- Ga₆Rh₅ (space group Immm): r²SCAN nearest-neighbour Rh–Ga distance 2.54 Å
- CaEuFeO₆Sb (space group Pm): r2SCAN+U nearest-neighbour Sb–O distance 1.95 Å, nearest-neighbour Fe–O distance 2.02 Å, nearest-neighbour Ca–O distance 2.33 Å, nearest-neighbour Eu–O distance 2.34 Å
- C₄H₁₆Cl₄CuN₆ (space group C2/c): r2SCAN+rVV10 nearest-neighbour N–H distance 1.01 Å, nearest-neighbour C–H distance 1.09 Å, nearest-neighbour C–N distance 1.33 Å, nearest-neighbour Cu–Cl distance 2.25 Å
- CrCu₂K₂Te₄ (space group C2/m): r2SCAN+rVV10 nearest-neighbour Cu–Te distance 2.60 Å, nearest-neighbour Cr–Te distance 2.77 Å, nearest-neighbour K–Te distance 3.47 Å
- AgGdO₁₂P₄ (space group P2₁/c): r²SCAN nearest-neighbour P–O distance 1.48 Å, nearest-neighbour Gd–O distance 2.34 Å, nearest-neighbour Ag–O distance 2.46 Å
- Bi₃O₉TaTi (space group P2₁): r²SCAN nearest-neighbour Ti–O distance 1.78 Å, nearest-neighbour Ta–O distance 1.86 Å, nearest-neighbour Bi–O distance 2.18 Å
- CaZrIr (space group P4/nmm): r²SCAN nearest-neighbour Zr–Ir distance 2.66 Å, nearest-neighbour Ca–Ir distance 3.07 Å
- CaPtCl6 (space group C2/c): r2SCAN+rVV10 nearest-neighbour Pt–Cl distance 2.32 Å, nearest-neighbour Ca–Cl distance 2.83 Å
- AcNbO4 (space group I41/a): r²SCAN nearest-neighbour Nb–O distance 1.86 Å, nearest-neighbour Ac–O distance 2.60 Å
- O₄RhV (space group Cmcm): r²SCAN nearest-neighbour V–O distance 1.66 Å, nearest-neighbour Rh–O distance 1.98 Å
- AsGeP (space group P1): r2SCAN+rVV10 minimum P–P interatomic distance 2.20 Å, nearest-neighbour Ge–P distance 2.32 Å, nearest-neighbour As–P distance 2.37 Å
- Na₂PaS₆U₂ (space group C2/m): r2SCAN+rVV10 nearest-neighbour Pa–S distance 2.73 Å, nearest-neighbour U–S distance 2.79 Å, nearest-neighbour Na–S distance 2.90 Å